amorphous SiO₂ with 4.1 OH/nm², reaction O-H* + HfCp(NMe2)3 → O-Hf(C5H5)(NMe2)2* + HNMe2 (HfCp(NMe2)3 = (cyclopentadienyl)tris(dimethylamido)hafnium) at a full inhibitor layer of methanesulfonic acid (bound by MeSO3H + OH* → CH3SO3* + H2O; 3.4 per nm²), at a gas pressure of 10 Pa, in a 1.45 nm² simulation cell | transition-state theory on HSE06-D3(BJ)//r2SCAN+rVV10 (remark: not checked against measurements; a spectator ligand has slipped on or left its metal; from a constrained structure, not a true saddle; one patch of a glass that a learned potential made; the slab has a lower form; with estimated vibrations) | log10 of the net turnover frequency in s⁻¹ at 150 °C, neglecting competing reactions: -26.1 | log10 of the net turnover frequency in s⁻¹ at 250 °C, neglecting competing reactions: -22.1 | log10 of the net turnover frequency in s⁻¹ at 350 °C, neglecting competing reactions: -19.4
amorphous Al₂O₃ with 7.2 OH/nm², reaction [C6H6N]* + Mo(C6H6)2 → [C6H6N]Mo(C6H6)* + C6H6 at a full inhibitor layer of aniline (bound by aniline + OH* → C6H6N* + H2O; 4.5 per nm²), less one molecule per cell,, at a gas pressure of 10 Pa, in a 1.11 nm² simulation cell | transition-state theory on rev-vdW-DF2//r2SCAN+rVV10 (remark: not checked against measurements; a structure isn't fully relaxed; from a constrained structure, not a true saddle; one patch of a glass that a learned potential made; the slab has a lower form; the true top may be higher; with estimated vibrations) | log10 of the net turnover frequency in s⁻¹ at 150 °C, neglecting competing reactions: -22.8 | log10 of the net turnover frequency in s⁻¹ at 250 °C, neglecting competing reactions: -18.3 | log10 of the net turnover frequency in s⁻¹ at 350 °C, neglecting competing reactions: -15.2
bare W(110), reaction C2H5S* → C2H5* + S* at a full inhibitor layer of ethanethiol (bound by EtSH → C2H5S* + ½ H2; 6.1 per nm²), 1.48 nm² cell | transition-state theory on optB88-vdW//r2SCAN+rVV10 (remark: r2SCAN+rVV10 missed its lab check on layers' densities and losses; other bonds change too; the loss may only thin the layer; the product can fall back, so it assumes a further step that takes 1 s; the products may lie far above their lowest places) | log10 of the net turnover frequency in s⁻¹ at 150 °C, neglecting competing reactions: 2.6 | log10 of the net turnover frequency in s⁻¹ at 250 °C, neglecting competing reactions: 2.1 | log10 of the net turnover frequency in s⁻¹ at 350 °C, neglecting competing reactions: 1.8 | log10 of the net turnover frequency in s⁻¹ at 450 °C, neglecting competing reactions: 1.5
amorphous Si₃N₄, surface groups: 4.3 NH₂/nm² + 4.3 NH/nm², reaction N-[C4H8O]* + Hf(NMe2)4 → N-Hf(NMe2)3* + [C4H8O]NMe2* (Hf(NMe2)4 = tetrakis(dimethylamido)hafnium) at a full inhibitor layer of butanal (bound by butanal → C4H8O*; 0.9 per nm²), at a gas pressure of 10 Pa, in a 1.16 nm² simulation cell | transition-state theory on HSE06-D3(BJ)//r2SCAN+rVV10 (remark: not checked against measurements; its edge-sharing tetrahedra may be unusually reactive; one patch of a glass that a learned potential made; the product can fall back, so it assumes a further step that takes 1 s; the slab has a lower form; with estimated vibrations) | log10 of the net turnover frequency in s⁻¹ at 150 °C, neglecting competing reactions: -25.1 | log10 of the net turnover frequency in s⁻¹ at 250 °C, neglecting competing reactions: -21.7 | log10 of the net turnover frequency in s⁻¹ at 350 °C, neglecting competing reactions: -19.4
bare Ru(0001) slab, reaction HfCp(NMe2)3 → C11H22HfN3* + H* (by C-H scission; HfCp(NMe2)3 = (cyclopentadienyl)tris(dimethylamido)hafnium) at a full inhibitor layer of butanal (bound by butanal → C4H7O* + ½ H2; 3.8 per nm²), less one molecule per cell,, at a gas pressure of 10 Pa, in a 1.57 nm² simulation cell | transition-state theory on optB88-vdW//r2SCAN+rVV10 (remark: not checked against measurements; assumes that the H is carried off; with estimated vibrations) | log10 of the net turnover frequency in s⁻¹ at 150 °C, neglecting competing reactions: 0.5 | log10 of the net turnover frequency in s⁻¹ at 250 °C, neglecting competing reactions: -0.9 | log10 of the net turnover frequency in s⁻¹ at 350 °C, neglecting competing reactions: -1.9
TiN(111) covered by a complete O layer continuing the N sublattice, with H on one third of the O atoms, reaction SiMe2(NMe2)2 → SiC6H18N2(H)* (in which the surface's O-H bond parts, with what it took from the surface in brackets; SiMe2(NMe2)2 = bis(dimethylamino)dimethylsilane), at a gas pressure of 10 Pa, in a 0.93 nm² simulation cell | transition-state theory on optB88-vdW//r2SCAN+rVV10 (remark: r2SCAN+rVV10 missed its lab check on sticking probabilities; no saddle was found; the product can fall back, so it assumes a further step that takes 1 s) | log10 of the net turnover frequency in s⁻¹ at 150 °C, neglecting competing reactions: 0.8 | log10 of the net turnover frequency in s⁻¹ at 250 °C, neglecting competing reactions: -2.2 | log10 of the net turnover frequency in s⁻¹ at 350 °C, neglecting competing reactions: -4.1 | log10 of the net turnover frequency in s⁻¹ at 450 °C, neglecting competing reactions: -5.6
amorphous HfO₂ with 6.7 OH/nm², reaction [C2H3O2]* + Hf(MeCp)2Me2 → Me* + [C2H3O2]Hf(MeCp)2Me* (Hf(MeCp)2Me2 = dimethylbis(methylcyclopentadienyl)hafnium) at a full inhibitor layer of acetic acid (bound by AcOH + OH* → C2H3O2* + H2O; 6.7 per nm²), less one molecule per cell,, at a gas pressure of 10 Pa, in a 1.19 nm² simulation cell | transition-state theory on optB88-vdW//r2SCAN+rVV10 (remark: not checked against measurements; one patch of a glass that a learned potential made; the product can fall back, so it assumes a further step that takes 1 s; with estimated vibrations) | log10 of the net turnover frequency in s⁻¹ at 150 °C, neglecting competing reactions: -19.1 | log10 of the net turnover frequency in s⁻¹ at 250 °C, neglecting competing reactions: -18.3 | log10 of the net turnover frequency in s⁻¹ at 350 °C, neglecting competing reactions: -17.8
hydroxylated m-ZrO₂(1̄11) surface (4.5 bridging OH/nm²), reaction O-H* + Zr(NMe2)4 → O-Zr(NMe2)3* + HNMe2 (Zr(NMe2)4 = tetrakis(dimethylamido)zirconium) at a full inhibitor layer of bis(dimethylamino)dimethylsilane (bound by SiMe2(NMe2)2 + H* → SiC4H12N* + C2H7N; 2.3 per nm²), at a gas pressure of 10 Pa, in a 1.33 nm² simulation cell | transition-state theory on ωB97M-V//r2SCAN+rVV10 (remark: not checked against measurements; from a constrained structure, not a true saddle; the final products' energy is unknown; the reference layer relaxed to a lower form; with estimated vibrations) | log10 of the net turnover frequency in s⁻¹ at 150 °C, neglecting competing reactions: -62.2 | log10 of the net turnover frequency in s⁻¹ at 250 °C, neglecting competing reactions: -51.9 | log10 of the net turnover frequency in s⁻¹ at 350 °C, neglecting competing reactions: -44.9
bare Cu(111) slab, reaction Ru(EtCp)(dmpd) → C14H19Ru* + H* (by C-H scission; Ru(EtCp)(dmpd) = (2,4-dimethylpentadienyl)(ethylcyclopentadienyl)ruthenium), at a gas pressure of 10 Pa, in a 0.88 nm² simulation cell | transition-state theory on r2SCAN+rVV10 (remark: this method missed its lab check on sticking probabilities; assumes that the H is carried off; crowded by its periodic images) | log10 of the net turnover frequency in s⁻¹ at 150 °C, neglecting competing reactions: 1.3 | log10 of the net turnover frequency in s⁻¹ at 250 °C, neglecting competing reactions: 1.0 | log10 of the net turnover frequency in s⁻¹ at 350 °C, neglecting competing reactions: 0.7 | log10 of the net turnover frequency in s⁻¹ at 450 °C, neglecting competing reactions: 0.6